Simulation summary

* Mn2AlGa in P4/mmm: GGA-PBEsol density 6.731 g/cm³, mean distance to the nearest neighbour 2.591 Å, lattice constant a 3.807 Å, lattice constant c 3.516 Å, mean distance from Ga to its 12 nearest neighbours 2.625 Å
* Al2GdIn in P4/mmm: GGA-PBEsol longitudinal speed of sound in a polycrystal 4.670 km/s, transverse speed of sound in a polycrystal 2.846 km/s, elastic Debye temperature 341.0 K
* SSe3SnZr in Cm: BEEF-vdW (remark: doubtful: it includes the strain energy of another functional's geometry) energy of formation -0.80 eV per atom
* CdCo2CuFe2GaNi in P-4m2, SL with (m, n) = (2, 2): PBEsol+DMFT largest lasting moment of a d shell in the paramagnet 2.414 μB, largest instantaneous moment of a d shell 2.630 μB
* ordered TaMo1.5W1.5 in Pmmm, SL with (m, n) = (1, 1): GGA-PBEsol bulk modulus 279 GPa
* Al2Co2Ge in P-3m1: SevenNet-l3i5 (machine-learned potential) energy of formation -0.49 eV per atom
* Hf2Zr2C2SeS in P-6m2, 3 + 3 superlattice: HSE06 density of states within about 0.4 eV of the Fermi level 0.176 states/eV per atom
* AlSb in P63/mmc: LDA density of states within about 0.4 eV of the Fermi level 0.383 states/eV per atom